First-principles data

1. tetragonal Zr3BC3 in P4/mmm: r²SCAN phonon resistivity ρph perpendicular to c at T = 300 K 23.01 μΩ-cm, phonon contribution to the c-axis resistivity at 300 K 37.74 μΩ-cm, electron-phonon coupling constant λ 0.453, electron mean free path λ (300 K) 9.739 nm